Simulation summary

the fluorine atom adsorbed on the (10-10) surface of ruthenium (least strongly bound atom of the F adlayer (10.1 nm⁻², 7 per cell), lowest-energy site, other adatoms remaining on the surface) was studied in rev-vdW-DF2, where its lowest of the three vibrational frequencies of F (host atoms fixed) equals 146 cm^-1, its ν_mid(F) (middle of 3 modes, fixed host) equals 214 cm^-1 and its highest of three vibrational eigenfrequencies with only the F atom free to move equals 405 cm^-1.